Computed values

gaseous SiMe3(StBu), name: (tert-butanethiolato)trimethylsilane | G0W0@ωB97X-D3(BJ)//ωB97X-D3(BJ) (remark: not checked against measurements) | binding energy of occupied level 15, counted from the highest, with levels of like energy grouped 21.8 eV | binding energy of occupied level 16, counted from the highest, with levels of like energy grouped 22.4 eV | binding energy of occupied level 17, counted from the highest, with levels of like energy grouped 23.0 eV | binding energy of occupied level 18, counted from the highest, with levels of like energy grouped 25.7 eV
slab model of the monoclinic HfO2 (-111) surface (P21/c, free-standing, 6 cation layers), without passivation, 1 Nb and 1 N on Hf and O sites respectively, in a 44 Å² cell, dopants in the subsurface cation layer | r2SCAN+rVV10 (remark: not checked against measurements) | mean Δ bond vector, doped vs undoped, in cation layer 1 from the dopant-side face 0.07 Å | mean Δ bond vector, doped vs undoped, in cation layer 2 from the dopant-side face 0.09 Å | mean Δ bond vector, doped vs undoped, in cation layer 3 from the dopant-side face 0.04 Å | mean Δ bond vector, doped vs undoped, in cation layer 4 from the dopant-side face 0.02 Å | mean Δ bond vector, doped vs undoped, in cation layer 5 from the dopant-side face 0.01 Å | mean Δ bond vector, doped vs undoped, in cation layer 6 from the dopant-side face 0.00 Å
P-doped amorphous SiO2 (PSG) with eight Si atoms for every P atom (simulation cell Si32P4O74), reaction Si-O + H2S → Si-SH + H-O of one molecule with one Si-O bond, local geometry of one site selected for a low transition state: Si–O 1.63 Å, Si–O–Si 127°, 4 O nearest neighbours at the attacked Si, 2 Si at the leaving O | PBE0-D3(BJ) on r2SCAN+rVV10 geometries (remark: the same calculation in r2SCAN+rVV10 missed its lab check on reaction energies; the glass is a bond-switching model) | ΔrE relative to the infinitely separated molecule and glass, negative if exoergic 0.43 eV
AlFI3 on aluminum-terminated D0₂₃-structured ZrAl3(110) | optB88-vdW//rev-vdW-DF2 (remark: the same calculation in rev-vdW-DF2 missed its lab check; some starts fell apart, so it may be short-lived) | ΔEf [Al(s), HF(g), HI(g), H2(g) reference] -6.85 eV